Computed values

We ran HSE06 (relaxed in HSE06) on vacant O site in amorphous InGaZnO₄ (3 K/ps quench) (N = 168 atoms, sample 1, EF − E_CBM = 0, with respect to ½O₂) (remark: a learned potential made the glass; not checked against measurements; corrected for the glass's own relaxation) and found that its lowest defect formation energy over all sites, charge state +2 is 2.25 eV.

When interstitial H in amorphous In-Ga-Zn oxide (In:Ga:Zn = 3:2:1) (174-atom sample no. 5, Fermi level at the conduction band minimum, against ½H2) is calculated with HSE06 (relaxed in HSE06) (remark: a learned potential made the glass; not checked against measurements), the lowest defect formation energy over all sites, charge state +1 is -0.84 eV and the defect formation energy at the lowest-energy site (q = -1, only the hydride counted for q = -1) is 0.99 eV.

When H_i defect in amorphous In-Ga-Zn oxide, cation ratio In:Ga:Zn = 2:2:1 (N = 168 atoms, sample 8, EF − E_CBM = 0, with respect to ½H₂) is calculated with HSE06 (remark: a learned potential made the glass; not checked against measurements), the lowest defect formation energy over all sites, charge state +1 is -0.90 eV, the defect formation energy at the lowest-energy site (q = -1, only the hydride counted for q = -1) is 0.67 eV and the formation energy at the energetically preferred site for a hydroxyl beside a pair of trapped electrons, net charge -1 is 0.30 eV.

When oxygen vacancy in amorphous In–Ga–Zn–O (In:Ga:Zn = 1:1:4) (N = 156 atoms, sample 3, EF − E_CBM = 0, with respect to ½O₂) is calculated with HSE06 (remark: a learned potential made the glass; not checked against measurements), the lowest defect formation energy over all sites, charge state +2 is 2.40 eV and the lowest defect formation energy over all sites, charge state 0 is 2.38 eV.

We ran DD-PBE0 on H_i defect in amorphous In-Ga-Zn oxide, cation ratio In:Ga:Zn = 4:1:1 (mean over samples, EF = E_CBM, vs. ½H₂) (remark: a learned potential made the glass; not checked against measurements) and found that its lowest defect formation energy over all sites, charge state +1 is -1.13 eV and its defect formation energy at the lowest-energy site (q = -1, only the hydride counted for q = -1) is 0.41 eV.

We ran HISS on oxygen vacancy in amorphous In–Ga–Zn–O (In:Ga:Zn = 1:2:1) (N = 171 atoms, sample 8, EF − E_CBM = 0, with respect to ½O₂) (remark: a learned potential made the glass; not checked against measurements; corrected for the glass's own relaxation) and found that its lowest defect formation energy over all sites, charge state +2 is 3.86 eV.

We ran HISS on interstitial H in amorphous In-Ga oxide (In:Ga = 3:1) (180-atom sample no. 8, Fermi level at the conduction band minimum, against ½H2) (remark: a learned potential made the glass; not checked against measurements; includes a lasting rearrangement of the glass) and found that its formation energy at the energetically preferred site for a hydroxyl beside a pair of trapped electrons, net charge -1 is -0.28 eV.

We ran HSE06 (relaxed in HSE06) on interstitial H in amorphous In-Zn oxide (In:Zn = 1:3) (mean over samples, Fermi level at the conduction band minimum, against ½H2) (remark: a learned potential made the glass; not checked against measurements) and found that its lowest defect formation energy over all sites, charge state +1 is -1.33 eV and its defect formation energy at the lowest-energy site (q = -1, only the hydride counted for q = -1) is 1.01 eV.

When oxygen vacancy in amorphous In–Ga–Zn–O (In:Ga:Zn = 5:1:6) (mean over samples, EF = E_CBM, vs. ½O₂) is calculated with HSE06 (remark: a learned potential made the glass; not checked against measurements), the lowest defect formation energy over all sites, charge state +2 is 1.67 eV and the lowest defect formation energy over all sites, charge state 0 is 2.46 eV.

We ran HSE06 on H_i defect in amorphous In-Ga-Zn oxide, cation ratio In:Ga:Zn = 1:4:1 (N = 174 atoms, sample 7, EF − E_CBM = 0, with respect to ½H₂) (remark: a learned potential made the glass; not checked against measurements) and found that its lowest defect formation energy over all sites, charge state +1 is -0.66 eV and its defect formation energy at the lowest-energy site (q = -1, only the hydride counted for q = -1) is 0.10 eV.

When H_i defect in amorphous In-Ga-Zn oxide, cation ratio In:Ga:Zn = 1:3:6 (mean over samples, EF = E_CBM, vs. ½H₂) is calculated with DD-PBE0 (remark: a learned potential made the glass; not checked against measurements), the lowest defect formation energy over all sites, charge state +1 is -0.34 eV and the defect formation energy at the lowest-energy site (q = -1, only the hydride counted for q = -1) is -0.23 eV.

When interstitial hydrogen in amorphous gallium zinc oxide (Ga:Zn = 5:1) (N = 174 atoms, sample 6, EF − E_CBM = 0, with respect to ½H₂) is calculated with HSE06 (relaxed in HSE06) (remark: a learned potential made the glass; not checked against measurements; includes a lasting rearrangement of the glass), the formation energy at the energetically preferred site for a hydroxyl beside a pair of trapped electrons, net charge -1 is -0.17 eV.